Simulation summary

compound  symmetry  case  functional  EA [eV]
triclinic CuC2NH2Br  #2  atomically thin sheet, 1-layer  HSE06+D3  3.35
rhombohedral Mn3PtS8  #166  atomically thin sheet, 1-layer  r²SCAN  5.38